At the DFT-HSE06 level, Sr3C3H2 (Cmcm) shows a calculated least direct gap of 1.96 eV and a calculated band gap with spin-orbit coupling of 1.54 eV.

At the DFT-r2SCAN level, monoclinic sodium thallium beryllium fluoride NaTlBe2F6 (C2/c, monoclinic) shows a calculated least direct gap of 5.98 eV and a calculated band gap with spin-orbit coupling of 5.46 eV.

According to DFT-HSE06, monoclinic C38H32As2 (C2, monoclinic) has a calculated least direct gap of 4.45 eV and a calculated band gap with spin-orbit coupling of 4.42 eV.

At the DFT-HSE06 level, Tl2TeBr2Cl4 (I4/m) shows a calculated least direct gap of 3.23 eV, a calculated band gap with spin-orbit coupling of 2.78 eV and a calculated least direct gap with spin-orbit coupling of 3.10 eV.